Ti-Zr-Cu compound TiZr2Cu (space group #99) / DFT-PBEsol / lowest zone-center optical phonon frequency (negative if imaginary) 109.1 cm^-1
Fr2PtF5 (space group P4/mmm) / PET-MAD-S 1.6 (machine-learned potential) / bulk modulus 30 GPa
La-Pd-Al compound LaPd2Al2 (space group #129) / DFT-HSE06 / cell volume per atom 19.7 Å^3/atom
KAsTi2O6 (space group #38), under an applied pressure of 6 GPa / PET-OMAD-S (machine-learned potential) / cell volume per atom 11.5 Å^3/atom
GdInS2 (gadolinium indium sulfide) (space group #166) / MS1 / max. atomic spin moment ms 6.840 μ_B
Fe2GaC (iron gallium carbide) (space group #187) / DFT-HSE06 (remark: doubtful: it includes the strain energy of another functional's geometry) / formation energy per atom 0.38 eV/atom
Ir8Li3ZnGe4 (iridium lithium zinc germanide) (space group #139) / r2SCAN+SOC / formation energy per atom -0.22 eV/atom
Mn-Sn-Pb compound Mn2SnPb3 (space group #42), +2.4% biaxial strain parallel to (001) / DFT-PBEsol / maximum first-shell bond length around manganese 2.962 Å / strain perpendicular to the (001) plane -1.090 %
Ca-Pd-Pt-Al compound Ca2PdPt5Al4 (space group #65) / DFT-HSE06 / theoretical energy band gap 0.00 eV
MgCo2 (space group Fd-3m) / DFT-r2SCAN / c44 71.83 GPa / max. atomic spin moment ms 1.772 μ_B / νH 0.295 / longitudinal sound velocity vl (polycrystalline) 5.917 km/s / shear sound speed (polycrystalline) 3.192 km/s / Debye temperature derived from elastic moduli 448.7 K
C18H10S4 (space group #2), under an applied pressure of 8 GPa / r2SCAN+D3(BJ) / electron effective mass 0.51 mₑ
Hf4AuGeC2 (space group #187) / DFT-PBEsol / c33 296.5 GPa / c44 66.22 GPa / νH 0.293 / longitudinal sound velocity vl (polycrystalline) 4.579 km/s / shear sound speed (polycrystalline) 2.476 km/s / Debye temperature derived from elastic moduli 328.1 K
PbSnTe2 (lead tin telluride) (space group #38) / DFT (LDA) / cell volume per atom 30.9 Å^3/atom
Sr2BiTaO6 (strontium bismuth tantalum oxide) (space group #225) / WC / theoretical direct band gap 2.195 eV
TiPtGe (space group P21/m) / DFT-PBEsol / Debye temperature derived from elastic moduli 297.7 K
InAl5Sb6 (indium aluminum antimonide) (space group #6), -1% biaxial strain parallel to (001) / PET-OMAD-S (machine-learned potential) / cell volume per atom 29.5 Å^3/atom
In2Al5P5As2 (space group #160) / MACE-MPA-0 (machine-learned potential) / c44 30.93 GPa / νH 0.309 / empirically estimated Vickers hardness 5.470 GPa / longitudinal sound velocity vl (polycrystalline) 6.167 km/s / shear sound speed (polycrystalline) 3.243 km/s / Debye temperature derived from elastic moduli 379.4 K
Co3Ni3Cu (space group Cm), on the lattice of Co3Pt3Cu / DFT-HSE06 / theoretical energy band gap 0.00 eV
WMoO6 (tungsten molybdenum oxide), freestanding sheet, +2% in-plane biaxial strain / DFT-r2SCAN (remark: doubtful) / ionization energy 9.27 eV
SnGe2Br6 (space group #12) / rev-vdW-DF2 (remark: doubtful) / orientationally averaged effective hole mass (harmonic average) 1.682 mₑ
Cu-Ni-In compound CuNi2In2 (space group #164), at the lattice parameters of CuAu2In2 / v2-sregTM / average DOS within approximately ±0.2 eV of the Fermi level 0.684 states/eV per atom
Ag3Cl5 (silver chloride) (space group #12) / DFT-PBEsol / formation energy per atom -0.44 eV/atom
Hf2InC MAX phase (space group #194), under uniaxial strain of -3% in the [1-100] direction / DFT-r2SCAN / a-axis length 3.241 Å / cell length c 14.87 Å / D_calc 11.67 g/cm³ / mean nearest-neighbor separation 2.451 Å / shortest C–neighbor distance in the first coordination shell 2.225 Å / maximum first-shell bond length around carbon 2.263 Å; vs observed: unstrained Hf2InC (MAX phase, P63/mmc): a = 3.3, c = 14.73 Å; unstrained Hf2InC (P63/mmc): density 11.57 g/cm³ (theoretical density from lattice parameters)
CuCrTe2 (copper chromium telluride) (space group #166), under an applied pressure of 6 GPa / DFT-PBEsol / magnetization M 0.58 μB per atom